First-principles data

* NbSeTe (space group P3m1): rev-vdW-DF2 (remark: doubtful) density of states within about 0.4 eV of the Fermi level 0.751 states/eV per atom
* L12 AlFe3 (space group Pm-3m), neutral Al vacancy, 32-atom cell, Fe-rich: DFT (PBEsol) formation energy 2.65 eV
* lanthanum tantalate (LaTaO$_{4}$) (space group C2/c), (010) facet, 17.1 Å thin film: PBE0@PBE calculated smallest direct gap 6.476 eV
* SnGeCSi5 (space group Cm): r2SCAN+rVV10 (remark: doubtful: it includes the strain energy of another functional's geometry) energy of mixing from SnGe2Si5 and SnC2Si5 in the Cm structure 131.9 meV/atom
* Ba2MoWO8 (space group I-4): PET-OMat-S (machine-learned potential) volume 17.6 Å³ per atom
* (010)-oriented GeSeSn$_{2}$Te$_{2}$ surface (space group P2$_{1}$/m), 8.7 Å thin film: DFT (PBE) mean distance to the nearest neighbour 2.808 Å, distance between the film's outermost nuclei 6.952 Å, shortest distance between two atoms 2.595 Å
* GeSi (space group P2$_{1}$/m), Ge-site S (SGe) (next to 3 Ge and 1 Si), in-plane biaxial strain of +2%, (001) orientation (pseudocubic {110}), 1-in-16 substitution: r2SCAN meta-GGA (remark: doubtful: it includes the strain energy of another functional's geometry) substitution energy 1.46 eV
* trirutile magnesium antimonate, O-site Cl (ClO) (site 1 of 2), 1 out of 24: DFT (PBE) (remark: doubtful: it includes the strain energy of another functional's geometry) substitution energy 2.79 eV